{"compound": "an O vacancy in amorphous InGaZnO4 of low density (4.75 g/cm³)", "system": "mean over samples", "method": "HISS", "remark": "a learned potential made the glass; not checked against measurements", "percolation threshold energy for long-range hopping above the most stable site, charge state +2 [eV]": 1.76}